transition-state theory on r²SCAN+rVV10 gives the reaction [C4H9O3P]H* + Ru(EtCp)(dmpd) → [C4H9O3P]Ru(EtCp)* + Hdmpd (Ru(EtCp)(dmpd) = (2,4-dimethylpentadienyl)(ethylcyclopentadienyl)ruthenium) at a full inhibitor layer of butylphosphonic acid (bound by BuPO3H2 → PC4H10O3* + ½ H2; 5.6 per nm²) on bare TiN(100) (1.78 nm² cell, gas at 10 Pa) (remark: not checked against measurements; from a constrained structure, not a true saddle; its electronic state is in doubt; the final products' energy is unknown; with estimated vibrations) a log10(net TOF / s⁻¹) at 150 °C, without competing reactions of -99.9, a log10(net TOF / s⁻¹) at 250 °C, without competing reactions of -81.1 and a log10(net TOF / s⁻¹) at 350 °C, without competing reactions of -68.3.

transition-state theory on optB88-vdW//r²SCAN+rVV10 gives the reaction MoCl5 → MoCl4* + Cl* at a full inhibitor layer of ethanol (bound by EtOH → C2H5O* + ½ H2; 4.7 per nm²) on bare Cu(111) (1.48 nm² cell, gas at 10 Pa) (remark: not checked against measurements; an unconfirmed saddle; the inhibitors move aside, over an unknown barrier; the product can fall back, so it assumes a further step that takes 1 s; with estimated vibrations) a log10(net TOF / s⁻¹) at 250 °C, without competing reactions of -4.5, a log10(net TOF / s⁻¹) at 400 °C, without competing reactions of -3.4 and a log10(net TOF / s⁻¹) at 550 °C, without competing reactions of -3.1.